First-principles data

A Ga atom (bonded to 4 O; 3.51 Å from the defect) at interstitial H (charge +1; as a hydroxyl; nearest metals Ga at 2.5 Å, Zn at 2.5 Å, In at 3.0 Å, Ga at 3.4 Å and In at 3.4 Å) in amorphous phase of In-Ga-Zn-O with 1:4:1 cation stoichiometry was studied in r²SCAN (remark: not checked against measurements; a learned potential made the glass; without the cell's charged background, about 0.2 eV higher per unit of positive charge; with the core hole its sign may differ), where its initial-state gallium 1s core-electron binding energy minus its mean value in the film without defects equals -0.30 eV and its defect-induced initial-state shift in the Ga 1s binding energy of the same atom equals 0.01 eV. Within r²SCAN, a Ga atom (bonded to 5 O; 3.08 Å from the defect) at interstitial H (charge -1; as H on metal; nearest metals Ga at 1.6 Å, Zn at 2.5 Å, Zn at 2.8 Å, Ga at 3.1 Å and Ga at 3.2 Å) in amorphous InGaZnO4 (cooled at 270 K/ps) (remark: not checked against measurements; a learned potential made the glass; usually not the lowest form at this charge; without the cell's charged background, about 0.2 eV higher per unit of positive charge; with the core hole its sign may differ) is found to have an initial-state gallium 1s core-electron binding energy minus its mean value in the film without defects of 0.02 eV and a defect-induced initial-state shift in the Ga 1s binding energy of the same atom of -0.24 eV. A Ga atom (bonded to 4 O; 3.42 Å from the defect) at interstitial H (charge +1; as a hydroxyl; nearest metals Ga at 2.2 Å, Ga at 2.3 Å, Ga at 2.6 Å, Ga at 2.8 Å and Ga at 3.4 Å) in Ga-Zn-O in the amorphous phase (Ga:Zn at. ratio 2:1) was studied in r²SCAN (remark: not checked against measurements; a learned potential made the glass; without the cell's charged background, about 0.2 eV higher per unit of positive charge; with the core hole its sign may differ), where its initial-state gallium 1s core-electron binding energy minus its mean value in the film without defects equals -0.03 eV and its defect-induced initial-state shift in the Ga 1s binding energy of the same atom equals -0.02 eV. Within r²SCAN, a Ga atom (neighbours O at 1.83, 1.84, 1.85 and 1.97 Å; nearest metal In at 2.90 Å) in amorphous phase of In-Ga-Zn-O with 2:1:2 cation stoichiometry (pristine structure from quench run 3) (remark: not checked against measurements; a learned potential made the glass) is found to have an initial-state gallium 1s core-electron binding energy minus its mean value in the film without defects of -0.14 eV. A Ga atom (bonded to 4 O; 3.98 Å from the defect) at an O vacancy holding one H (charge +1; as H on metal; the missing O was bonded to 1 Ga and 3 Zn; nearest metals Ga at 1.7 Å, Zn at 2.1 Å, Zn at 2.1 Å, Zn at 2.3 Å and Ga at 3.0 Å) in amorphous In-Ga-Zn oxide (In:Ga:Zn = 1:3:2) was studied in r²SCAN (remark: not checked against measurements; a learned potential made the glass; without the cell's charged background, about 0.2 eV higher per unit of positive charge; with the core hole its sign may differ), where its initial-state gallium 1s core-electron binding energy minus its mean value in the film without defects equals 0.08 eV and its defect-induced initial-state shift in the Ga 1s binding energy of the same atom equals 0.02 eV. A Ga atom (bonded to 4 O; 3.54 Å from the defect) at an O vacancy (charge +2; the missing O was bonded to 2 Ga and 2 Zn; nearest metals Ga at 2.1 Å, Zn at 2.4 Å, Zn at 2.8 Å, Ga at 3.0 Å and Zn at 3.4 Å) in Ga-Zn-O in the amorphous phase (Ga:Zn at. ratio 1:2) was studied in r²SCAN (remark: not checked against measurements; a learned potential made the glass; includes a lasting rearrangement of the glass; without the cell's charged background, about 0.2 eV higher per unit of positive charge; with the core hole its sign may differ), where its initial-state gallium 1s core-electron binding energy minus its mean value in the film without defects equals -0.13 eV and its defect-induced initial-state shift in the Ga 1s binding energy of the same atom equals -0.06 eV. A Ga atom (bonded to 4 O; 2.37 Å from the defect) at interstitial H (charge -1; as a hydroxyl; nearest metals Ga at 2.4 Å, Zn at 2.5 Å, In at 2.6 Å, Zn at 2.7 Å and Ga at 3.1 Å) in amorphous phase of In-Ga-Zn-O with 2:1:1 cation stoichiometry was studied in r²SCAN (remark: not checked against measurements; a learned potential made the glass; metals trap two of the electrons, and in HSE06 such forms are almost never as stable as charge +1; includes a lasting rearrangement of the glass; without the cell's charged background, about 0.2 eV higher per unit of positive charge; with the core hole its sign may differ), where its initial-state gallium 1s core-electron binding energy minus its mean value in the film without defects equals 0.01 eV and its defect-induced initial-state shift in the Ga 1s binding energy of the same atom equals 0.15 eV. Within r²SCAN, a Ga atom (bonded to 5 O; to 4 O without the defect; 3.45 Å from the defect) at interstitial H (charge -1; as a hydroxyl; nearest metals Ga at 2.5 Å, In at 2.7 Å, Ga at 3.2 Å, In at 3.2 Å and Ga at 3.5 Å) in amorphous In-Ga-Zn oxide (In:Ga:Zn = 2:2:1) (remark: not checked against measurements; a learned potential made the glass; it may ionize in a larger cell; metals trap two of the electrons, and in HSE06 such forms are almost never as stable as charge +1; includes a lasting rearrangement of the glass; without the cell's charged background, about 0.2 eV higher per unit of positive charge; with the core hole its sign may differ) is found to have an initial-state gallium 1s core-electron binding energy minus its mean value in the film without defects of -0.31 eV and a defect-induced initial-state shift in the Ga 1s binding energy of the same atom of -0.39 eV. Within r²SCAN, a Ga atom (bonded to 4 O; 3.75 Å from the defect) at interstitial H (charge +1; as a hydroxyl; nearest metals Ga at 2.4 Å, In at 2.6 Å, In at 2.6 Å, In at 2.9 Å and In at 3.2 Å) in In-Ga-O in the amorphous phase (In:Ga at. ratio 1:1) (remark: not checked against measurements; a learned potential made the glass; without the cell's charged background, about 0.2 eV higher per unit of positive charge; with the core hole its sign may differ) is found to have an initial-state gallium 1s core-electron binding energy minus its mean value in the film without defects of 0.05 eV and a defect-induced initial-state shift in the Ga 1s binding energy of the same atom of 0.02 eV. A Ga atom (bonded to 5 O; 2.76 Å from the defect) at interstitial H (charge +1; as a hydroxyl; nearest metals Ga at 2.4 Å, In at 2.7 Å, Ga at 2.8 Å, In at 2.8 Å and In at 2.8 Å) in amorphous In-Ga-Zn oxide (In:Ga:Zn = 4:2:3) was studied in r²SCAN (remark: not checked against measurements; a learned potential made the glass; without the cell's charged background, about 0.2 eV higher per unit of positive charge; with the core hole its sign may differ), where its initial-state gallium 1s core-electron binding energy minus its mean value in the film without defects equals 0.19 eV and its defect-induced initial-state shift in the Ga 1s binding energy of the same atom equals 0.20 eV. Within r²SCAN, a Ga atom (bonded to 4 O; 3.50 Å from the defect) at an O vacancy holding two H (charge 0; as two H on metals; the missing O was bonded to 3 In; nearest metals In at 2.0 Å, In at 2.4 Å, In at 2.5 Å, In at 2.6 Å and In at 3.1 Å) in amorphous phase of In-Ga-Zn-O with 5:1:6 cation stoichiometry (remark: not checked against measurements; a learned potential made the glass; includes a lasting rearrangement of the glass; with the core hole its sign may differ) is found to have an initial-state gallium 1s core-electron binding energy minus its mean value in the film without defects of -0.27 eV and a defect-induced initial-state shift in the Ga 1s binding energy of the same atom of -0.10 eV. A Ga atom (bonded to 4 O; 3.35 Å from the defect) at an O vacancy (charge +2; the missing O was bonded to 3 In; nearest metals In at 2.3 Å, In at 2.5 Å, In at 2.7 Å, Ga at 3.3 Å and Ga at 3.9 Å) in amorphous phase of In-Ga-Zn-O with 1:2:1 cation stoichiometry was studied in r²SCAN (remark: not checked against measurements; a learned potential made the glass; without the cell's charged background, about 0.2 eV higher per unit of positive charge; with the core hole its sign may differ), where its initial-state gallium 1s core-electron binding energy minus its mean value in the film without defects equals -0.06 eV and its defect-induced initial-state shift in the Ga 1s binding energy of the same atom equals 0.24 eV. Within r²SCAN, a Ga atom (bonded to 4 O; 3.62 Å from the defect) at interstitial H (charge -1; as H on metal; nearest metals Zn at 1.7 Å, Zn at 1.8 Å, Zn at 1.9 Å, In at 3.3 Å and In at 3.3 Å) in amorphous phase of In-Ga-Zn-O with 5:1:3 cation stoichiometry (remark: not checked against measurements; a learned potential made the glass; usually not the lowest form at this charge; without the cell's charged background, about 0.2 eV higher per unit of positive charge; with the core hole its sign may differ) is found to have an initial-state gallium 1s core-electron binding energy minus its mean value in the film without defects of -0.75 eV and a defect-induced initial-state shift in the Ga 1s binding energy of the same atom of -0.21 eV. Within r²SCAN, a Ga atom (neighbours O at 1.76, 1.83, 1.86 and 1.90 Å; nearest metal Ga at 2.71 Å; 3.0 Å from the defect) at an O vacancy (charge +2; the missing O was bonded to 3 Ga; nearest metals Ga at 2.1 Å, Ga at 2.4 Å, Ga at 3.0 Å, Ga at 3.2 Å and Ga at 3.5 Å) in amorphous Ga2O3 (remark: not checked against measurements; a learned potential made the glass; the structure isn't a minimum in HSE06; includes a lasting rearrangement of the glass; without the cell's charged background, about 0.2 eV higher per unit of positive charge; with the core hole its sign may differ) is found to have an initial-state gallium 1s core-electron binding energy minus its mean value in the film without defects of 0.36 eV and a defect-induced initial-state shift in the Ga 1s binding energy of the same atom of 0.43 eV. Within r²SCAN, a Ga atom (bonded to 4 O; 2.21 Å from the defect) at interstitial H (charge -1; as H on metal; nearest metals Ga at 1.7 Å, Zn at 1.8 Å, Ga at 2.2 Å, Ga at 2.6 Å and In at 3.5 Å) in amorphous phase of In-Ga-Zn-O with 1:3:6 cation stoichiometry (remark: not checked against measurements; a learned potential made the glass; usually not the lowest form at this charge; without the cell's charged background, about 0.2 eV higher per unit of positive charge; with the core hole its sign may differ) is found to have an initial-state gallium 1s core-electron binding energy minus its mean value in the film without defects of -0.36 eV and a defect-induced initial-state shift in the Ga 1s binding energy of the same atom of -0.06 eV. A Ga atom (bonded to 4 O; 3.52 Å from the defect) at an O vacancy (charge +2; the missing O was bonded to 1 In and 2 Ga; nearest metals Ga at 2.2 Å, In at 2.3 Å, Ga at 2.4 Å, Ga at 3.4 Å and Zn at 3.5 Å) in amorphous phase of In-Ga-Zn-O with 2:3:1 cation stoichiometry was studied in r²SCAN (remark: not checked against measurements; a learned potential made the glass; without the cell's charged background, about 0.2 eV higher per unit of positive charge; with the core hole its sign may differ), where its initial-state gallium 1s core-electron binding energy minus its mean value in the film without defects equals -0.12 eV and its defect-induced initial-state shift in the Ga 1s binding energy of the same atom equals 0.11 eV. Within r²SCAN, a Ga atom (with a share of the trapped electrons; neighbours O at 1.91, 1.94, 2.05 and 2.14 Å; nearest metal In at 2.64 Å; 1.76 Å from the defect) at an O vacancy (charge 0; the missing O was bonded to 1 In and 2 Ga; nearest metals In at 1.5 Å, Ga at 1.8 Å, Ga at 2.5 Å, Ga at 3.4 Å and Ga at 3.7 Å) in amorphous In-Ga oxide (In:Ga = 1:5) (remark: not checked against measurements; a learned potential made the glass; with the core hole its sign may differ) is found to have an initial-state gallium 1s core-electron binding energy minus its mean value in the film without defects of 0.28 eV and a defect-induced initial-state shift in the Ga 1s binding energy of the same atom of 0.26 eV. Within r²SCAN, a Ga atom (neighbours O at 1.83, 1.84, 1.84 and 1.92 Å; nearest metal Zn at 2.74 Å) in Ga-Zn-O in the amorphous phase (Ga:Zn at. ratio 1:1) (pristine structure from quench run 2) (remark: not checked against measurements; a learned potential made the glass) is found to have an initial-state gallium 1s core-electron binding energy minus its mean value in the film without defects of 0.05 eV. Within r²SCAN, a Ga atom (bonded to 5 O; 3.61 Å from the defect) at interstitial H (charge +1; as a hydroxyl; nearest metals Ga at 2.4 Å, Ga at 2.6 Å, Ga at 2.6 Å, Ga at 2.8 Å and Ga at 3.4 Å) in amorphous Ga-Zn oxide (Ga:Zn = 5:1) (remark: not checked against measurements; a learned potential made the glass; includes a lasting rearrangement of the glass; without the cell's charged background, about 0.2 eV higher per unit of positive charge; with the core hole its sign may differ) is found to have an initial-state gallium 1s core-electron binding energy minus its mean value in the film without defects of -0.08 eV and a defect-induced initial-state shift in the Ga 1s binding energy of the same atom of 0.07 eV. Within r²SCAN, a Ga atom (bonded to 4 O; to 5 O without the defect; 2.33 Å from the defect) at an O vacancy holding one H (charge +1; as H on metal; the missing O was bonded to 2 In, 1 Ga and 1 Zn; nearest metals Zn at 2.0 Å, In at 2.1 Å, Ga at 2.3 Å, In at 2.5 Å and Zn at 3.2 Å) in amorphous In-Ga-Zn oxide (In:Ga:Zn = 3:1:2) (remark: not checked against measurements; a learned potential made the glass; without the cell's charged background, about 0.2 eV higher per unit of positive charge; with the core hole its sign may differ) is found to have an initial-state gallium 1s core-electron binding energy minus its mean value in the film without defects of 0.11 eV and a defect-induced initial-state shift in the Ga 1s binding energy of the same atom of 0.40 eV. Within r²SCAN, a Ga atom (neighbours O at 1.85, 1.88, 1.95, 1.96 and 2.01 Å; nearest metal Zn at 2.80 Å) in amorphous phase of In-Ga-Zn-O with 1:1:2 cation stoichiometry (pristine structure from quench run 1) (remark: not checked against measurements; a learned potential made the glass) is found to have an initial-state gallium 1s core-electron binding energy minus its mean value in the film without defects of -0.21 eV.